Simulation summary

When HfCo₂NiO₆ (R3) is calculated with HISS, the hole mass (harmonic mean over directions) is 5.420 m_e and the largest spin moment on one atom is 1.744 μB.